DFT results

When an isolated slab with 6 metal-atom layers built from bulk P42/nmc HfO2 in the (101) orientation (indexed on a 3.6 × 3.6 × 5.2 Å cell, bare, doped with 1 Zr for Hf per 45 Å² cell, dopants in the outermost cation layer) is calculated with r2SCAN+rVV10 (remark: this method missed its lab check; the doped film is only metastable; the doped film is only metastable with the dopants in the middle), the segregation energy from the film's middle (negative if favorable) is -0.134 eV per Zr.